First-principles data

| formula | space group | system | method | remark | result |
|---|---|---|---|---|---|
| indium vanadate | I41/a | - | DD-RSH-CAM with spin-orbit coupling | - | calculated band gap 4.15 eV |
| VCoSb | F-43m | (100) surface | r2SCAN+rVV10 | - | surface energy 1.70 J/m2 |
| MnPdAl | P4/mmm | - | DFT-r2SCAN | the magnetic order is undecided | largest atomic moment 3.86 μB; magnetisation 1.08 T; size of the spin polarisation at Fermi level 6 %; lead of parallel spins over the best other order 2 meV per magnetic atom |
| RbSc2PS2 | P-3m1 | - | DFT-HSE06 | - | calculated least direct gap 2.34 eV |
| BaBiCuF7 | P-1 | - | DFT-r2SCAN | the magnetic order is undecided | magnetic moment 0.00 μB/atom |
| BaMgSbF | P4/nmm | (102) surface | DFT-r2SCAN | - | surface energy 0.47 J/m2 |
| La15Ni8O32 | Cm | - | DFT-r2SCAN | - | density 6.89 g/cm³; energy above competing phases 20 meV/atom; cohesive energy 6.29 eV/atom; states at Fermi level 0.05 per eV per atom |
| BaOs2O6 | P4/m | - | DFT-r2SCAN | - | magnetic moment 0.00 μB/atom |
| MgSn18S41 | P1 | - | r2SCAN+rVV10 | - | formation energy -0.48 eV/atom |
| CaCSbF | C2/m | - | DFT-r2SCAN | - | magnetic moment 0.00 μB/atom |
| Fe6SiB | P21/m | double counting: fixed, bands: r2scan, kelvin: 600 | r2SCAN+DMFT at 600 K with a fixed double counting | - | magnetic ions' share of the states at the poorer edge of the gap by DMFT, taken as 0 if there is no gap or a wide band sets it 0.00 % |
| Sr2La3Cr2Ti2N10 | I4/mmm | - | DFT-r2SCAN | - | calculated band gap 0.00 eV |
| ScCr2Zn | P4mm | - | DFT-r2SCAN | - | largest atomic moment 2.98 μB; magnetisation 0.00 T; size of the spin polarisation at Fermi level 0.00 % |
| TiCr2In | P42/mmc | - | DFT-r2SCAN | - | magnetic moment 0.00 μB/atom |
| NbFe6Al5 | P2/m | double counting: fixed, bands: pbesol, kelvin: 300 | PBEsol+DMFT at 300 K with a fixed double counting, paramagnetic | - | paramagnet's gap by DMFT 0.0 eV; mass enhancement by DMFT 2.33; electronic heat capacity coefficient γ by DMFT, per formula unit 78.4 mJ/(mol K²); paramagnet's largest lasting local moment along one axis by DMFT 0.61 μB; largest instantaneous local moment along one axis by DMFT 1.87 μB |
| Mn3Al5 | I4/mmm | (116) surface | DFT-r2SCAN | - | work function 4.44 eV |